Simulation summary

Crystal  Symmetry  System  Theory  Theoretical VBM–CBM gap [eV]
ordered GaSe0.5S0.5  P2/m  free-standing 2D crystal, 1 layer  MS0  2.59